Within r2SCAN+rVV10, Sr₂CaTe₃ (space group P3̄m1) is found to have an electron band mass of 0.36 mₑ.

Within r2SCAN+rVV10, Rb3Li3Sb2 (space group R-3m) is found to have an electron band mass of 0.21 mₑ.

Within r2SCAN+rVV10, RbLuPo₂ (space group R3̄m) is found to have an electron band mass of 0.46 mₑ.

KNa₃Br₄ (space group Cmmm) was studied in r2SCAN+rVV10, where its electron band mass equals 0.35 mₑ.

Cs₂PdF₄ (space group P4/mmm) was studied in DFT-r2SCAN, where its electron band mass equals 5.30 mₑ.

LiFeBr4 (space group I-4) was studied in r2SCAN+U+rVV10, where its electron band mass equals 28.00 mₑ.

CuMg₂AlSe₄ (space group I4̄2m) was studied in DFT-r2SCAN, where its electron band mass equals 0.19 mₑ.

Within r2SCAN+rVV10, ZnScInTe3 (space group P21/m) is found to have an electron band mass of 0.57 mₑ.

K₂MnNp₂Se₆ (space group C2/m) was studied in r2SCAN+rVV10, where its electron band mass equals 28.00 mₑ.

Within DFT-r2SCAN, PbNbF₆ (space group C2/m) is found to have an electron band mass of 8.30 mₑ.

MgV₃O₈ (space group P2₁/c) was studied in r2SCAN+U, where its electron band mass equals 5.50 mₑ.

Within r2SCAN+rVV10, AgBi2SbS6 (space group R3) is found to have an electron band mass of 2.10 mₑ.